DFT results

DFT-r2SCAN predicts that an O atom (bonded to 4 Ga at 1.89 to 2.10 Å) in amorphous In-Ga-O with In:Ga = 1:5 (quenched structure 1, no defects) (remark: such values missed their lab check; a learned potential made the glass) has a ¹⁷O NMR quadrupolar coupling parameter C_Q of -3.24 MHz and a quadrupole asymmetry parameter η of 0.49.